With DFT-r2SCAN, we obtain for Ga3AlP2Sb2 [R3m, No. 160] (-1.2% uniaxial strain along [11-20]) an average lateral strain of 0.311 %.
Calculations on KMg4SbBi2 [P4/mmm] (+2.4% uniaxial strain along [001]) with DFT-HSE06 yield an average lateral strain of -0.251 %.
With DFT-r2SCAN, we obtain for LuCo2Ge2 [I4/mmm, No. 139] (+3% uniaxial strain along [001]) an average lateral strain of -0.824 %.
Calculations on Pt3Se4Te2 [P3m1] (+0.8% uniaxial strain along [11-20]) with r2SCAN+D3(BJ) yield an average lateral strain of -0.355 %.
With DFT-r2SCAN, we obtain for SnGe4SSe4 [R3m] (-3% uniaxial strain along [0001]) an average lateral strain of 0.600 %.
Calculations on BeCdSi2As4 [I-4] (-1.5% uniaxial strain along [001]) with DFT-HSE06 yield an average lateral strain of 0.488 %.
With rev-vdW-DF2, we obtain for 2H-MoTe2 [P6_3/mmc, No. 194] (+1.5% uniaxial strain along [1-100]) an average lateral strain of -0.326 %.
With DFT-r2SCAN, we obtain for MgZnO2 [P-4m2] (-1% uniaxial strain along [001]) an average lateral strain of 0.426 %.
Calculations on MgZnTe2 [P-4m2, No. 115] (+2.4% uniaxial strain along [001]) with DFT-r2SCAN yield an average lateral strain of -0.872 %.
Calculations on Mg4SSe2Te [P-4m2, No. 115] (+0.8% uniaxial strain along [110]) with DFT-r2SCAN yield an average lateral strain of -0.318 %.
With DFT-r2SCAN, we obtain for Ni2In3 [P-3m1, No. 164] (+1.6% uniaxial strain along [11-20]) an average lateral strain of -0.450 %.
With DFT-r2SCAN, we obtain for ScGaAl2N4 [P-42m] (-4.5% uniaxial strain along [001]) an average lateral strain of 1.817 %.
With DFT-r2SCAN, we obtain for Al8P4As3Sb [P3m1, No. 156] (-1.5% uniaxial strain along [11-20]) an average lateral strain of 0.349 %.
With DFT-r2SCAN, we obtain for Sr4SnTe5 [I4/mmm, No. 139] (+0.75% uniaxial strain along [001]) an average lateral strain of -0.080 %.
With DFT-r2SCAN, we obtain for HgBe3S3Se [R3m, No. 160] (-1% uniaxial strain along [11-20]) an average lateral strain of 0.235 %.
Calculations on FePdPt2 [P4/mmm, No. 123] (-1.5% uniaxial strain along [110]) with DFT-r2SCAN yield an average lateral strain of 0.487 %.
With DFT-r2SCAN, we obtain for Ta4Mo [R-3m, No. 166] (+1.5% uniaxial strain along [11-20]) an average lateral strain of -0.510 %.
With DFT-r2SCAN, we obtain for scheelite-type CaMoO4 (-1% uniaxial strain along [001]) an average lateral strain of 0.234 %.
With DFT-HSE06, we obtain for Na4RaP2 [R-3m, No. 166] (-1% uniaxial strain along [1-100]) an average lateral strain of 0.247 %.
Calculations on YZrIr2Al [I-4m2] (+1.2% uniaxial strain along [001]) with DFT-r2SCAN yield an average lateral strain of -0.483 %.
With DFT-r2SCAN, we obtain for HfCuSn [P6_3mc, No. 186] (-1% uniaxial strain along [1-100]) an average lateral strain of 0.305 %.
With DFT-r2SCAN, we obtain for YScIn2N4 [P4mm] (-3% uniaxial strain along [001]) an average lateral strain of 1.039 %.
With DFT-r2SCAN, we obtain for VWCN [P3m1, No. 156] (-0.8% uniaxial strain along [11-20]) an average lateral strain of 0.159 %.
With r2SCAN+rVV10, we obtain for ScSnSbTe4 [R3m, No. 160] (-1% uniaxial strain along [0001]) an average lateral strain of 0.214 %.
Calculations on Sr2ScO3Cl [P4/nmm, No. 129] (-3% uniaxial strain along [110]) with DFT-r2SCAN yield an average lateral strain of 0.812 %.
Calculations on trirutile-type MgTa2O6 (+1.6% uniaxial strain along [110]) with DFT-HSE06 yield an average lateral strain of -0.198 %.
Calculations on Ge2S3 [R-3, No. 148] (+2% uniaxial strain along [0001]) with r2SCAN+rVV10 yield an average lateral strain of -0.231 %.
With DFT-HSE06, we obtain for Zn5S4Te [P3m1] (-2% uniaxial strain along [1-100]) an average lateral strain of 0.563 %.
Calculations on Ru5Ni [P-6m2, No. 187] (+1.2% uniaxial strain along [1-100]) with DFT-r2SCAN yield an average lateral strain of -0.297 %.
With DFT-r2SCAN, we obtain for Nb4Co3Ir [I4/mmm, No. 139] (-3% uniaxial strain along [110]) an average lateral strain of 1.369 %.
Calculations on Ba3CaSe4 [P4/mmm, No. 123] (-3% uniaxial strain along [110]) with DFT-r2SCAN yield an average lateral strain of 0.437 %.
Calculations on ilmenite-type ZnTiO3 (+0.75% uniaxial strain along [0001]) with DFT-r2SCAN yield an average lateral strain of -0.161 %.